{"formula": "ScPuCl5", "sg": "C2/c", "xc": "r²SCAN+rVV10", "mean electron effective mass [m_e]": 4.20}
{"formula": "Cs₂LiY(BH₄)₆", "sg": "Fm3̄", "xc": "r2SCAN", "mean electron effective mass [m_e]": 1.40}
{"formula": "CmNbO₄", "sg": "P2/c", "xc": "r2SCAN", "mean electron effective mass [m_e]": 2.50}
{"formula": "CoS2O6F2", "sg": "P-3", "xc": "r²SCAN+U+rVV10", "mean electron effective mass [m_e]": 20.00}
{"formula": "SrCa2WN4", "sg": "Pbca", "xc": "r2SCAN", "mean electron effective mass [m_e]": 1.50}
{"formula": "Li₂Be₂O₃", "sg": "C2/c", "xc": "r2SCAN", "mean electron effective mass [m_e]": 0.74}
{"formula": "MgIn₄S₇", "sg": "P3̄m1", "xc": "r²SCAN+rVV10", "mean electron effective mass [m_e]": 0.45}
{"formula": "AcTeI", "sg": "Pmmn", "xc": "r²SCAN+rVV10", "mean electron effective mass [m_e]": 0.63}